formula & symmetry & theory & VB1–VB2 splitting [eV] \\
\hline
AgInCr2O8·2H2O & #2 & r2SCAN & 0.77 \\
Na4CuAgP2 & C2/m & r2SCAN & 0.10 \\